Relaxed structures from a DFT study of the reaction ScI3* → ScI2* + I* on Al/Sc-terminated Al3Sc(111) precovered with 5.2 C2H5 per nm²

They can include metastable forms and reference structures, such as a clean host or a free molecule. Learned potentials proposed many of the starting structures, and made any amorphous part.

A slab (Al48C12H30Sc16), relaxed in rev-vdW-DF2 with the first 32 atoms held:
106
Lattice="11.5808 0 0 -5.7904 10.0292 0 0 0 25" pbc="T T F"
Sc 0 0 6
Al 2.895 0 6
Sc 5.79 0 6
Al 8.686 0 6
Al -1.448 2.507 6
Al 1.448 2.507 6
Al 4.343 2.507 6
Al 7.238 2.507 6
Sc -2.895 5.015 6
Al 0 5.015 6
Sc 2.895 5.015 6
Al 5.79 5.015 6
Al -4.343 7.522 6
Al -1.448 7.522 6
Al 1.448 7.522 6
Al 4.343 7.522 6
Al 1.448 0.836 8.364
Al 4.343 0.836 8.364
Al 7.238 0.836 8.364
Al 10.133 0.836 8.364
Sc 0 3.343 8.364
Al 2.895 3.343 8.364
Sc 5.79 3.343 8.364
Al 8.686 3.343 8.364
Al -1.448 5.85 8.364
Al 1.448 5.85 8.364
Al 4.343 5.85 8.364
Al 7.238 5.85 8.364
Sc -2.895 8.358 8.364
Al 0 8.358 8.364
Sc 2.895 8.358 8.364
Al 5.79 8.358 8.364
Al 5.799 1.681 10.723
Sc 8.658 1.656 10.729
Al -1.443 4.15 10.664
Al 1.466 4.159 10.711
Al 7.203 4.171 10.721
Al -2.864 6.678 10.684
Sc 5.805 6.73 10.683
Al 1.382 9.197 10.745
Al -4.388 9.252 10.702
Al 0.01 1.681 10.769
Sc 2.932 1.678 10.804
Al 4.351 4.202 10.809
Sc 0.016 6.687 10.805
Al 2.885 6.71 10.842
Al -1.495 9.174 10.814
Al 4.272 9.185 10.882
Al 0.011 4.815 12.903
Al -4.165 7.576 12.873
Al -1.446 2.578 13.007
Sc -2.857 5.026 13.007
Al 5.848 5.069 13.043
Al 7.167 2.534 13.109
Al 1.339 2.445 13.157
Sc 2.887 5.024 13.219
Al -2.915 10.009 13.223
Sc -0.104 10.028 13.165
Sc 5.713 9.995 13.244
Al 8.587 0.047 13.282
Al 4.425 2.668 13.279
Al 4.473 7.465 13.266
Al -1.35 7.337 13.382
Al 1.479 7.563 13.371
H 6.31 7.165 14.927
H -2.195 5.077 15.021
C 9.576 0.468 15.111
C -1.776 6.115 15.133
C 5.565 7.976 15.072
H 6.224 8.884 15.148
C -1.871 9.919 15.1
C 3.815 3.367 15.18
C 1.867 6.432 15.156
H 0.379 9.742 15.242
H 10.683 0.527 15.257
H 2.921 4.018 15.291
H 1.292 5.494 15.279
H 2.944 6.16 15.258
H -2.227 8.939 15.433
H 3.189 0.608 15.516
H -0.752 5.876 15.468
H 3.41 2.423 15.584
H 9.338 2.596 15.644
H 3.507 9.547 15.586
C 5.274 0.183 15.742
H 5.471 1.258 15.826
H 5.237 4.903 15.836
H 7.897 1.615 15.938
C 8.997 1.601 15.973
H -3.491 7.188 16.012
H 5.819 3.265 16.084
C 4.912 3.89 16.119
C -2.536 6.735 16.318
H 2.039 8.3 16.308
C 1.539 7.322 16.365
H 0.459 7.515 16.422
H 4.362 6.851 16.531
C 5 7.743 16.486
H -1.94 7.513 16.819
H -0.449 9.776 16.753
H 4.415 8.588 16.871
H 9.3 1.482 17.029
H -2.767 5.973 17.082
H 4.569 3.928 17.168
H 5.828 7.579 17.198
H 1.843 6.848 17.315
